First-principles data

Within r2SCAN, Pd<sub>6</sub>YCa (P4/mmm, No. 123) is found to have a shear modulus of 39.2 GPa, an E of 106 GPa, a ν of 0.35, a calculated density of 9.28 g cm⁻³, a bulk modulus −V(∂P/∂V) of 120 GPa and an A^U of 1.7.
InZn<sub>5</sub>Ba<sub>5</sub> (P-6m2, No. 187) was studied in r2SCAN, where its shear modulus equals 13.0 GPa, its E equals 33.4 GPa, its ν equals 0.28, its calculated density equals 5.32 g cm⁻³, its bulk modulus −V(∂P/∂V) equals 25.2 GPa and its A^U equals 0.23.
Within r2SCAN, Y2RhIr3Ga4 (P-4m2) is found to have a shear modulus of 31.0 GPa, an E of 87.1 GPa, a ν of 0.40, a calculated density of 10.5 g cm⁻³, a bulk modulus −V(∂P/∂V) of 150 GPa and an A^U of 0.34.
ThSm<sub>2</sub>S<sub>5</sub> (Pnma, No. 62) was studied in r2SCAN, where its shear modulus equals 40.7 GPa, its E equals 104 GPa, its ν equals 0.28, its calculated density equals 6.23 g cm⁻³, its bulk modulus −V(∂P/∂V) equals 76.7 GPa and its A^U equals 0.11.
InCoAs (Pmn2<sub>1</sub>, No. 31) was studied in r2SCAN, where its shear modulus equals 33.1 GPa, its E equals 89.2 GPa, its ν equals 0.35, its calculated density equals 7.25 g cm⁻³, its bulk modulus −V(∂P/∂V) equals 95.8 GPa and its A^U equals 5.7.
BaCaGaGe (Amm2) was studied in r2SCAN, where its shear modulus equals 22.6 GPa, its E equals 54.8 GPa, its ν equals 0.21, its calculated density equals 4.31 g cm⁻³, its bulk modulus −V(∂P/∂V) equals 30.1 GPa and its A^U equals 0.91.
Sn<sub>2</sub>Mg<sub>3</sub> (R-3c, No. 167) was studied in r2SCAN, where its shear modulus equals 16.3 GPa, its E equals 43.9 GPa, its ν equals 0.34, its calculated density equals 4.11 g cm⁻³, its bulk modulus −V(∂P/∂V) equals 46.9 GPa and its A^U equals 7.4.
Ag2SiF6 (C2/m) was studied in r2SCAN, where its shear modulus equals 5.8 GPa, its E equals 16.2 GPa, its ν equals 0.40, its calculated density equals 5.09 g cm⁻³, its bulk modulus −V(∂P/∂V) equals 24.1 GPa and its A^U equals 2.0.
FeNi4Cu2 (C2/m) was studied in r2SCAN, where its shear modulus equals 79.9 GPa, its E equals 211 GPa, its ν equals 0.32, its calculated density equals 9.05 g cm⁻³, its bulk modulus −V(∂P/∂V) equals 195 GPa and its A^U equals 1.5.
NbYN<sub>2</sub> (P6<sub>3</sub>/mmc, No. 194) was studied in r2SCAN, where its shear modulus equals 167 GPa, its E equals 409 GPa, its ν equals 0.22, its calculated density equals 7.16 g cm⁻³, its bulk modulus −V(∂P/∂V) equals 246 GPa and its A^U equals 0.03.
Ag<sub>2</sub>SrGeSe<sub>4</sub> (I222, No. 23) was studied in r2SCAN+rVV10, where its shear modulus equals 16.1 GPa, its E equals 43.2 GPa, its ν equals 0.34, its calculated density equals 5.72 g cm⁻³, its bulk modulus −V(∂P/∂V) equals 41.5 GPa and its A^U equals 0.58.
Pt<sub>8</sub>W (I4/mmm, No. 139) was studied in r2SCAN, where its shear modulus equals 86.7 GPa, its E equals 236 GPa, its ν equals 0.36, its calculated density equals 21.1 g cm⁻³, its bulk modulus −V(∂P/∂V) equals 281 GPa and its A^U equals 0.30.